DFT results

[PBEsol] monoclinic HfO2 in P21/c, Ti migration by the vacancy mechanism, path: the lowest for long-range travel along one line, on Hf's site, paired with a vacancy of Hf, charge -4 (remark: a rival form or path lies close; not checked against measurements): migration volume (positive if pressure raises the barrier) = 1.2 Å³, slope of the migration barrier with tensile biaxial strain in the (001) plane = -92 meV/%, slope of the migration barrier with tensile strain under uniaxial stress along [100] = -10 meV/%
[RPBE//r2SCAN+rVV10] bare Si(100), with buckled dimers (p(2×2)), etch step (*Si)2(*SiCl)SiCl → the surface without it + SiCl2(g) (SiCl2 leaving, with its neighbour's Cl; once the site has reacted with 1 Cl2), 1.18 nm² cell (remark: r2SCAN+rVV10 missed its lab check on barriers; for the first to leave a perfect terrace; it's only for a move to another site; the saddle may be that of another motion): activation barrier = 3.03 eV, reverse barrier (from the adsorbed products) = 0.72 eV, overall barrier (largest rise from any state to a later one, desorption included) = 4.18 eV
[harmonic transition-state theory on r2SCAN+rVV10//rev-vdW-DF2] CH2NH2* → CH2* + NH2* on Si-terminated NiSi2(111) (remark: the same calculation in rev-vdW-DF2 missed its lab check on barriers): log10 of the forward rate constant in s⁻¹ (200 °C) = 2.7, log10 of the forward rate constant in s⁻¹ (300 °C) = 4.5, log10 of the forward rate constant in s⁻¹ (400 °C) = 5.7, log10 of the backward rate constant in s⁻¹ (300 °C, per site at unit coverages) = 0.3
[PBEsol (partly with r2SCAN force constants) + T-matrix and Boltzmann transport] m-ZrO2, Sn dopant on a Zr site (Sn(Zr)), neutral, 1e20 defects/cm³, averaged over directions (remark: the same calculation in r2SCAN missed its lab check; the host's anharmonic force constants fit less well than usual): lattice thermal conductivity at 200 K = 15.9 W/(m K), lattice thermal conductivity at 400 K = 7.58 W/(m K), lattice thermal conductivity at 600 K = 5.24 W/(m K)
[DD-PBE0] peroxide-type STH defect (q = +2) in a-Ga2O3, on atoms within a few Å of an O site at the top of the valence band, originally bonded to Ga at 1.80 Å, Ga at 1.87 Å, Ga at 2.13 Å (remark: a learned potential made the glass; not checked against measurements, and a related check on crystals missed; one site in one model): transition level below conduction band (+2/0) = 3.24 eV, transition level above valence band (+2/0) = 1.73 eV
[HSE06] HfZrO4 in Pc, interstitial N, polar orthorhombic phase, Hf and Zr in alternate (001) planes, charge +2, spin 1/2, about C1 symmetry, nucleus: Hf with 7 O at 2.07 to 2.30 Å, 3.09 Å from the atom with the most spin (remark: the isotropic part lacks core polarization): isotropic ¹⁷⁷Hf hyperfine coupling a = 24.2 MHz, axial ¹⁷⁷Hf hyperfine coupling b (A∥ = a + 2b) = 3.23 MHz
[r2SCAN on HSE06 geometries] AlN, N–H defect pair (N(i)–H(i)), charge -1, spin 1/2, about Cs symmetry, nucleus: N with 1 H at 1.01 Å and 3 Al at 1.78 to 1.95 Å, part of the defect, 2.0 Å from the atom with the most spin (remark: this charge is never the stable one; in a test radical the isotropic part was over 25% off the all-electron value): isotropic ¹⁴N hyperfine coupling a = 111 MHz, axial ¹⁴N hyperfine coupling b (A∥ = a + 2b) = 9.09 MHz
[PBEsol ΔSCF on HSE06 geometries] Al2O3/As-terminated GaAs(001), As atom (bonded to 4 Ga at 2.45 to 2.46 Å; 9.4 Å into the GaAs from the interface) in a stack (remark: atoms' shifts narrowly missed their lab check; one small model of the interface): core-level As 3d binding-energy shift (relative to the mean line inside the GaAs) = 0.01 eV, initial-state part of the As 3d shift (relative to the mean line inside the GaAs) = 0.01 eV, final-state (screening) part of the As 3d shift (relative to the mean line inside the GaAs) = 0.00 eV
[r2SCAN] amorphous indium gallium zinc oxide (In:Ga:Zn = 1:1:4 in atomic ratio) with interstitial fluorine, charge -1, as a fluoride ion, with F bonded to Zn at 2.05 Å, In at 2.14 Å, Zn at 2.18 Å (remark: a learned potential made the glass): highest harmonic wavenumber of the defect's atoms, with the host held = 372 cm-1, Bader charge of that F = -0.79 e
[HSE06-D3(BJ) on r2SCAN+rVV10 geometries] antiparallel bilayer PtS2 with AbC AcB stacking, at -4% biaxial strain, sites lettered from the bottom, anions in capitals (remark: not checked against measurements): electrostatic potential step (vacuum above minus below) = 72.4 mV
[scalar-relativistic ωB97M-V] single gas-phase pair of neutral H and Lu atoms, lowest electronic state found, head-on collision, by centre-of-mass energy (remark: not checked against measurements): distance of closest approach (at 1 eV) = 1.248 Å, distance of closest approach (at 3 eV) = 1.160 Å, distance of closest approach (at 10 eV) = 0.977 Å, distance of closest approach (at 30 eV) = 0.760 Å, distance of closest approach (at 100 eV) = 0.537 Å, distance of closest approach (at 300 eV) = 0.3634 Å
[r2SCAN] amorphous InGaZnO4 of low density (5.53 g/cm³), metal with a share of the trapped electrons at interstitial H (charge -1; with two electrons trapped on metals) (remark: such values missed their lab check, which had only other elements; a learned potential made the glass; some sites may ionize in a larger cell; some sites aren't minima in HSE06; most sites include a lasting rearrangement of the glass; most sites are probably less stable than at charge +1): size of the quadrupole coupling C_Q of ¹¹⁵In (mean over the 5 sites where it's bonded to 5 O) = 199 MHz
[rev-vdW-DF2] Mo((CH3)3CN)(NH2) adsorbed on Mo/N-terminated β-Mo2N(001) (remark: the program warned about an electronic state): net Bader charge on the adsorbate = -0.58 e, work function change on adsorption (one adsorbate per 1.08 nm²) = -0.87 eV, highest harmonic wavenumber of the adsorbate = 3410 cm-1
[RPBE ΔSCF on r2SCAN+rVV10 geometries] adsorbate-free Mo(110), N atom (in C2H6N; bonded to 2 C, and to 2 Mo of the surface) of reacted Ta(NMe2)5 (split into C8H24N4Ta (on Mo) and C2H6N (on Mo)), coverage 0.89 per nm² (remark: not checked against measurements; other products may be lower): core-level N 1s binding-energy shift (relative to N bonded to 2 C and Ta in gaseous Ta(NMe2)5, the mean over its unlike such atoms, after adding the adsorbate-free surface's work function) = 0.17 eV
[B2GP-PLYP-D3(BJ)//ωB97X-D3(BJ)] CHF2CH2 + H channel of gas-phase CH3CHF2 dissociation, parent molecule: 1,1-difluoroethane (remark: not checked against measurements): bond dissociation energy at 0 K = 4.36 eV
[scalar-relativistic CCSD(T)] single gas-phase pair of neutral Ne and W atoms, lowest electronic state found, spin-unrestricted (remark: unlike r2SCAN's): net number of unpaired spins (2 Å apart) = 4, net number of unpaired spins (2.2 Å apart) = 4
[HSE06-D3(BJ)//r2SCAN+rVV10] a-Al2O3 (7.2 OH/nm²), reaction O-[C4H12NSi]* + MoOCl4 → O-MoCl4(O[C4H12NSi])* at a full inhibitor layer of bis(dimethylamino)dimethylsilane (bound by SiMe2(NMe2)2 + H* → SiC4H12N* + C2H7N; 1.8 per nm²), 1.11 nm² cell (remark: not checked against measurements; from a constrained structure, not a true saddle; one patch of a glass that a learned potential made; the slab has a lower form): transition-state energy (relative to the separated reactants) = 0.92 eV
[r2SCAN+rVV10] clean Si(001)-2×1, strained by +1.5% in its plane, reaction Sn (adatom) + Si (top layer) → Sn (top layer) + Si (adatom) (incorporation of an adatom), 2.44 nm² cell: mean length of the Sn atom's bonds to the host (as an adatom) = 2.72 Å, mean length of the Sn atom's bonds to the host (in the top layer) = 2.70 Å
[harmonic transition-state theory on r2SCAN+rVV10//rev-vdW-DF2] H atom transfer from adsorbed Si3H8 to the Si-terminated (112) surface of tetragonal MoSi2, leaving SiH3SiH2SiH2* (remark: the same calculation in rev-vdW-DF2 missed its lab check on barriers): log10 of the forward rate constant in s⁻¹ (200 °C) = 9.0, log10 of the forward rate constant in s⁻¹ (300 °C) = 9.4, log10 of the forward rate constant in s⁻¹ (400 °C) = 9.8, log10 of the backward rate constant in s⁻¹ (300 °C, per site at unit coverages) = -1.3, log10 of the reaction probability per collision from the gas (300 °C) = -2.7
[r2SCAN+rVV10] hydrogenated amorphous silicon-carbon alloy (a-SiC:H) with 42 at.% H (model composition Si40C44H60), reaction Si-CH3 + HF → Si-F + CH4 of one molecule with one Si-CH3 bond, at one 1.86 Å bond picked as typical, with the attacked Si bonded to 4 C, and the leaving C to 3 H and 1 Si at angles of 107°, 113° and 114° to the bond (remark: the glass is a bond-switching model): computed gap of the cell at Γ (before the molecule comes) = 2.84 eV, computed gap of the cell at Γ (with the molecule beside it, before it reacts) = 2.86 eV, computed gap of the cell at Γ (at the transition state) = 2.80 eV, computed gap of the cell at Γ (in the product) = 2.89 eV
[scalar-relativistic r2SCAN] an isolated pair of neutral N and Pd atoms, lowest electronic state found, head-on collision, by centre-of-mass energy (remark: not checked against measurements): distance of closest approach (at 1000 eV) = 0.4307 Å, distance of closest approach (at 3000 eV) = 0.2792 Å
[r2SCAN+rVV10//rev-vdW-DF2] solid Ti(C8H11)2Cl2 (C8H11 has SMILES Cc1c[c-](C)cc1C), molecular crystal, space group C2/c, 2 formula units per primitive cell (remark: the same calculation in rev-vdW-DF2 missed its lab check on differences between like compounds): static sublimation energy (no vibrations) = 144.3 kJ/mol, sublimation enthalpy at 298 K (estimated as the static energy minus 2RT) = 139.4 kJ/mol
[r2SCAN+rVV10] unsupported (11-20) nanosheet of 3 cation layers taken from the wurtzite polymorph of GaN (P6_3mc), bare (remark: not checked against measurements): spacing between cation layers 1 and 2 (counted from the surface, mean of both faces) = 1.432 Å
[r2SCAN+rVV10] polar orthorhombic (Pca21) Hf0.5Zr0.5O2 with Y on 6.25% of the cation sites and Ta on 6.25% of the cation sites, (001) film at 0% biaxial strain, one quasi-random Hf14Zr14Y2Ta2O64 cell, single domain, axis 1 the long one and 3 along the polarization as counted from fluorite (remark: not checked against measurements): piezoelectric constant d33,f of a clamped film (along its normal) = -4.11 pm/V